Computed values

When Si on O's site in ZrO2 (space group Pca21) (on the 4a site with 3 Zr + 1 O neighbours at a mean 2.23 Å) is calculated with r2SCAN with HSE06 band edges (remark: the host's gap may be too narrow), the (4+/2+) transition level above the valence band is 3.41 eV, the (4+/2+) transition level below the conduction band is 2.09 eV, the (0/2−) transition level above the valence band is 4.45 eV and the (0/2−) transition level below the conduction band is 1.05 eV. When Pca2₁ Hf₀.₅Zr₀.₅O₂ with La on 6.25% and P on 6.25% of the cation sites (stress-free, one Hf₁₄Zr₁₄La₂P₂O₆₄ SQS, monodomain, 1 = long axis, 3 = polarization direction with fluorite as the nonpolar reference) is calculated with LDA (remark: not checked against measurements; the polar phase is strongly distorted; a more distorted form of the stress-free polar phase is lower), the piezoelectric stress coefficient e31 is 0.50 C/m2, the piezoelectric stress coefficient e32 is -4.21 C/m2, the piezoelectric stress coefficient e15 is 0.32 C/m2 and the piezoelectric stress coefficient e24 is 0.53 C/m2. When SiH₂Cl₂ on a ScSi(010) surface terminated by both Sc and Si atoms (indexed with c < a < b) is calculated with detailed balance with unit sticking on RPBE//rev-vdW-DF2 (remark: the same calculation in rev-vdW-DF2 missed its lab check on binding energies; some starts fell apart, so it may be short-lived), the log10(k_des/s⁻¹) at 200 °C is -0.3, the log10(k_des/s⁻¹) at 300 °C is 2.5 and the log10(k_des/s⁻¹) at 400 °C is 4.4. When the gas-phase reaction SiF(CH3)3 → SiF(CH2)(CH3) + CH4 is calculated with transition-state theory on ωB97M(2)//PBE0-D3(BJ) with Lindemann falloff (remark: the same calculation in ωB97M-V missed its lab check on main-group rates), the log10(k_uni/s⁻¹) at 300 °C, 100 Pa N₂ buffer gas is -20.4. When Zr(NMe2)4 adsorbed on amorphous InGaZnO4 with 6.9 OH per nm² (coverage 0.86 per nm², reacted: ZrC8H25N4 (with H from the surface, on Ga and O)) is calculated with ωB97M-V//r2SCAN+rVV10 (remark: not checked against measurements; one small patch, and a learned potential made the glass; the surface is metastable, as it has a lower form; other products may be lower), the reactive adsorption energy E_ads vs. gas-phase adsorbate (more negative = stronger binding) is -3.99 eV. We ran optB88-vdW//rev-vdW-DF2 on the reaction (EtCp)* → cyclo[C(CHCH3)CHCHCHCH]* + H* on Ni-terminated δ-Ni2Si(100) (axes b < a < c) (remark: the same calculation in rev-vdW-DF2 missed its lab check) and found that its reaction barrier measured from the adsorbed reactant is 0.67 eV. We ran r2SCAN-D4/SMD//B3LYP-D4 on the HF-aided B-O hydrolysis step in the aqueous etching of borosilicate glass (cluster model B(OH)₂-OSi(OH)₃) (3 extra explicit H2O, [etchant] = 1 M, associative pathway) (remark: this method missed its lab check; the change with temperature is unreliable) and found that its log₁₀(k_TST/s⁻¹) per bond (80 °C, [etchant] = 1 M) is 4.6. When the reaction Ti(CH3)2Cp2* + H* → Ti(CH3)2(Cp)* + CpH* on Si-terminated C54-TiSi2(111) is calculated with harmonic transition-state theory on RPBE//rev-vdW-DF2 (remark: only an estimate, as no saddle converged), the log10 k_fwd (s⁻¹ per site, unit coverages) at 200 °C is -8.7, the log10 k_fwd (s⁻¹ per site, unit coverages) at 300 °C is -4.8, the log10 k_fwd (s⁻¹ per site, unit coverages) at 400 °C is -2.0 and the log10 kb (s⁻¹ per site, unit coverages) at 300 °C is 0.6. We ran PBE0-D3(BJ)//ωB97X-D3(BJ) on the gas-phase dissociation SiH(OEt)2 → Si(OEt)2 + H (remark: not checked against measurements) and found that its D_0 is 1.78 eV. When polar o-Hf₀.₅Zr₀.₅O₂ with 3.12% of the cations replaced by Ca and 1.56% of the O sites left vacant as compensation ((111)-oriented film, ε = -1% (biaxial), one Zr₁₆Hf₁₅CaO₆₃ special quasirandom structure, monodomain, x1 along the long cell axis, x3 along P referenced to fluorite) is calculated with r2SCAN (remark: not checked against measurements), the d33,f (clamped film, out-of-plane) is -3.08 pm/V. When the Br + Br system (two neutral atoms in free space) (lowest state found, referenced to the free atoms) is calculated with scalar-relativistic ωB97M-V (remark: not checked against measurements), the energy relative to the separated atoms at R = 2.2 Å is -2.047 eV. When oxygen substituting for nitrogen in beta-silicon nitride (N sublattice position coordinated by 3 Si atoms, mean separation 1.73 Å, total spin magnetization 1 μB (charge state 0), 0 μB (charge state -1)) is calculated with HSE06 (remark: one charge is never the lowest (negative U); such values missed their lab check), the ΔE_rel at q = 0, initial geometry q = -1 is 1.25 eV, the mean number of phonons emitted (Huang–Rhys factor) on relaxing in charge state 0 from the charge -1 geometry is 24, the effective mode energy in charge state 0, one-dimensional 0/-1 configuration coordinate is 47 meV, the ΔE_rel at q = -1, initial geometry q = 0 is 1.29 eV, the mean number of phonons emitted (Huang–Rhys factor) on relaxing in charge state -1 from the charge 0 geometry is 24 and the effective mode energy in charge state -1, one-dimensional 0/-1 configuration coordinate is 48 meV.